Simulation summary

PBE predicts that Mo2Co3Pt3 (P-4m2) has a spin polarisation near the Fermi level of 10.85 % and a largest spin moment on one atom of 0.838 μB. When CoFe (ordered CsCl type, Pm-3m) is measured, the ordered moment is 3.05 μB (for Fe, approximate). PBEsol gives CoFe (P-6m2) (remark: doubtful) a spin polarisation near the Fermi level of 7.87 % and a largest spin moment on one atom of 0.213 μB.